Compound & System & Functional & Remark & Result \\
\hline
a free-standing (110) film of 16 cation layers cut from rock salt (Fm-3m) AlN & bare & r2SCAN+rVV10 & not checked against measurements & spacing between cation layers 7 and 8 (counted from the surface, mean of both faces) 1.423 Å; spacing between cation layers 8 and 9 (counted from the surface, mean of both faces) 1.427 Å \\
free-standing ZrO$_2$ slab (parent phase: polar orthorhombic Pca21, orientation: (100), cation layers: 4) & polar axis along c, clean surfaces & r2SCAN+rVV10 & not checked against measurements; it may have no barrier to the lower form; only metastable & mean bond length of O bound to 2 cations (at the face with the higher vacuum level) 1.97 Å; mean Bader charge of O bound to 2 cations (at the face with the higher vacuum level) -1.21 e; mean bond length of O bound to 3 cations (at the face with the higher vacuum level) 2.15 Å; mean Bader charge of O bound to 3 cations (at the face with the higher vacuum level) -1.36 e \\